Simulation summary

- free-standing ZrO2 slab (parent phase: polar orthorhombic Pca21, orientation: (101), cation layers: 8), polar axis along c, 1 NH3 adsorbed on each surface per 37 Å² cell: PBEsol on r2SCAN+rVV10 geometries (remark: not checked against measurements; includes the effect of the field from its faces' net charge; it may have no barrier to the lower form; only metastable) slab energy in excess of the bulk crystal and free NH3 at 0 K, divided by the total area of both surfaces 1.195 J/m2, energy with respect to the bulk monoclinic (P21/c) phase and isolated NH3 at 0 K 398.1 meV per cation, adsorption energy per NH3 relative to the bare film (negative if favorable) -1.362 eV
- a free-standing (101) film of 8 cation layers cut from polar orthorhombic (Pca21) HfO2, polar axis c, with 1 × (O²⁻ added on the positive face and O²⁻ taken off on the negative face) per 36 Å² cell: one-shot HSE06 on r2SCAN+rVV10 orbitals and geometries (remark: not checked against measurements; includes the effect of the field from its faces' net charge) surface excess energy per unit area relative to the parent crystal, averaged over both sides 1.874 J/m2, energy above the bulk monoclinic (P21/c) polymorph 604.1 meV per cation, reaction energy ΔEr for placing charges on the bare slab's two surfaces (per pair, exothermic if negative) -0.258 eV
- free-standing Hf0.5Zr0.5O2 slab (parent phase: polar orthorhombic Pca21, orientation: (111), cation layers: 5), polar axis along c, alternating Hf and Zr planes, 2 H2O adsorbed per 45 Å² surface cell on each side: LDA on r2SCAN+rVV10 geometries (remark: not checked against measurements; includes the effect of the field from its faces' net charge) slab energy in excess of the bulk crystal and free H2O at 0 K, divided by the total area of both surfaces 0.303 J/m2, energy with respect to the bulk monoclinic (P21/c) phase and isolated H2O at 0 K 129.1 meV per cation